First-principles data

Compound, Space group, Functional, Formation energy [eV atom⁻¹]
Nb5CN4, P-6m2, MACE-MPA-0 (machine-learned potential), -0.88
Ba2SbZnN, #123, PBEsol, -0.33